First-principles data

Calculations on K2NiF4-type Ca2GeO4 (space group I4/mmm) with HSE03 yield a calculated minimum direct energy gap of 5.320 eV. With PBEsol, we obtain for Hf₃ZrN₄ (hafnium zirconium nitride) (space group C2/m, no. 12) (C2/m order with 46% unlike pairs) a calculated density of 12.39 g/cm3, a mean distance to the closest neighbouring atom of 2.240 angstrom, a unit-cell parameter a of 11.04 angstrom, a unit cell dimension b of 6.383 angstrom, a unit-cell parameter c of 5.512 angstrom and a ∠(a, c) of the conventional cell of 109.5 degrees. With PBEsol, we obtain for Co2Ni3Si10 (space group I4/mmm) a formation energy per atom of -0.54 eV per atom. Calculations on Zr₃TiO₆Se₂ (space group Pm, no. 6) (at 3 GPa) with LDA yield a hole effective mass (harmonic mean over directions) of 0.516 m_0. Calculations on WMo₃S₃Se₅ (space group P3m1, no. 156) with vdW-DF yield a calculated minimum direct energy gap of 1.273 eV. With SevenNet-0 (machine-learned potential), we obtain for SrPbSn₂O₆ (strontium lead tin oxide) (space group I4̄2m, no. 121) (-0.5% uniaxial strain along [110]) an energy relative to the unstrained structure of 0.201 meV per atom and a stress along the uniaxial loading direction (positive for tension) of -0.927 GPa. Calculations on K2TaNbO6 (space group Fm-3m) with WC yield a formation energy per atom of -2.66 eV per atom. Calculations on WMoN2 (space group P3m1) with rVV10 yield a formation energy per atom of -0.17 eV per atom. Calculations on hexagonal tungsten disulphide with optB86b-vdW yield a me* of 0.54 m_0. With PBE, we obtain for a sheet of Ga3N3H2 (remark: doubtful) an ionisation energy of 2.14 eV. With LDA, we obtain for Pd₆GeSi₂ (space group P6̄2m, no. 189) an average volume per atom of 13.9 Å³/atom. With PET-OMat-S (machine-learned potential), we obtain for WRuN₂ (tungsten ruthenium nitride) (space group P6₃/mmc, no. 194) an average volume per atom of 10.2 Å³/atom. With SCAN, we obtain for Zr2TiMoN4 (space group I-4m2) (remark: doubtful: it includes the strain energy of another functional's geometry) a formation energy per atom of -1.51 eV per atom. With PBE+D3(BJ), we obtain for MgHgSe10 (space group C2/m) a mean density of states in a window of roughly ±0.4 eV centred on EF of 0.401 states/eV per atom. With HSE06, we obtain for Pb₄SSe₃ (space group P4/mmm, no. 123) (-1.5% uniaxial strain along [001]) a calculated minimum direct energy gap of 0.468 eV. Calculations on GeSi₂O₆ (space group C222, no. 21) (at 9 GPa) with MACE-MPA-0 (machine-learned potential) yield an average volume per atom of 13.8 Å³/atom. With PBEsol, we obtain for HfNb2TiO8 (space group Pm) (-2.4% uniaxial strain along [100]) a mean density of states in a window of roughly ±0.4 eV centred on EF of 0.462 states/eV per atom, an energy relative to the unstrained structure of 2.658 meV per atom and a stress along the uniaxial loading direction (positive for tension) of -2.772 GPa. With PET-OMat-S (machine-learned potential), we obtain for PtIrSi₂ (platinum iridium silicide) (space group Pm, no. 6) a formation energy per atom of -0.72 eV per atom. Calculations on HfTiN2 (space group P4/mmm) (+2.4% shear strain between [100] and [001]) with LDA yield a mean density of states in a window of roughly ±0.2 eV centred on EF of 0.381 states/eV per atom, a mean Fermi velocity ⟨vF⟩ of 7.774 10⁵ m/s, an energy relative to the unstrained structure of 2.482 meV per atom and a stress in shear of 3.420 GPa. With PBE+D3(BJ), we obtain for MoSSe (space group P6̄m2, no. 187) (+3.6% shear strain between [1-100] and [11-20]) an energy relative to the unstrained structure of 6.007 meV per atom and a stress in shear of 2.898 GPa. Calculations on HfSO₅ (space group Pnma, no. 62) (on the lattice of TiSO5) with PBE yield a mean distance to the closest neighbouring atom of 1.586 angstrom and an average nearest-neighbor distance at the 6-coordinate Hf site of 2.042 angstrom. Calculations on PbSnO₂ (lead tin oxide) (space group R3m, no. 160) (-3% biaxial strain in the (0001) plane) with PET-MAD-S 1.6 (machine-learned potential) yield an average volume per atom of 17.8 Å³/atom. With MACE-MPA-0 (machine-learned potential), we obtain for CaC6 (space group Pm-3m) a formation energy per atom of 1.33 eV per atom. Calculations on InGaSe₂ (indium gallium selenide) (space group R3m, no. 160) with r2SCAN+D3(BJ) yield a formation energy per atom of -0.65 eV per atom.